crystal & space group & case & method & remark & result \\
\hline
tetratin triphosphide & R$\bar{3}$m & (10$\bar{1}$1) surface, 3.5 Å thick film & PBE+D3 & - & specific surface energy 0.55 J m⁻² \\
W$_3$NbS$_8$ & P$\bar{6}$m2 & neutral S vacancy (VS) (site 2 of 4), 36-atom supercell & PBE+D3(BJ) & doubtful: the average over energy may be far from the value at the Fermi level itself, and can even change the other way & density of electronic states g(E) within roughly 0.4 eV on either side of the Fermi level 0.207 states/eV per atom \\
half-Heusler PtScSb & F$\bar{4}$3m & Pt-site Ni (NiPt), 1/8 substitution & r²SCAN & - & energy of substitution 1.11 eV \\
NaCuO2 & C2/m & Mg substituting for Na, 1 in 12 & GGA-PBE & - & a-axis lattice constant 6.574 Å; unit-cell edge length b 2.781 Å; c-axis lattice parameter 6.040 Å; mean dopant-site bond length (CN = 6) 2.194 Å; ΔV/V (per-atom volumes) -2.123 % \\